DFT results

VTiLa6O12 in #189 by r2SCAN meta-GGA => density of states within about 0.4 eV of the Fermi level 0.416 states/eV per atom, spin polarisation near the Fermi level 35.19 %, energy of mixing from La3TiO6 and La3VO6 in the P-62m structure -0.561 meV/atom
GeBi2Se2Te2 in #166 by optB88-vdW => formation energy -0.07 eV per atom
GaN(10-10) slab, 8.4 Å film by SevenNet-0 (machine-learned potential) => surface energy 1.46 J/m²
Ga3PAsSb(11-20) slab in #156, 8.1 Å film by DFT (PBEsol) => ionization potential 4.88 eV
ZrHf2S6 in #162, ultrathin sheet, 2 layers by HSE06@PBE => electron affinity 4.87 eV
InSc3N4(110) slab in #123, 9.1 Å film by HSE06+D3(BJ)-ATM => calculated band gap 2.01 eV
ε-HfH2 in I4/mmm, neutral H interstitial, 48-atom cell by DFT (PBEsol) => density of states within about 0.4 eV of the Fermi level 0.196 states/eV per atom
TaScGe2Te2 in #99, neutral vacancy on the Te sublattice (5-fold site), 24-atom cell by DFT-LDA => density of states within about 0.4 eV of the Fermi level 0.363 states/eV per atom
TiCoSi in Pnma, (010) surface, 7.3 Å film by DFT (PBEsol) => work function 4.59 eV
3R-WS2 in #160 by optB88-vdW => calculated band gap 0.89 eV [experimental value: optical gap 2.07 eV (3R)]
Cd3Zn2S4Te in Cm, Mn substituting for Zn (next to 1 S and 3 Te), 1 in 6 by DFT (PBE) (remark: doubtful: it includes the strain energy of another functional's geometry) => substitution energy 0.47 eV
chalcopyrite AlCuS2 by DFT (PBE) => calculated smallest direct gap 1.837 eV [experimental value: band gap 3.5 eV (chalcopyrite, direct)]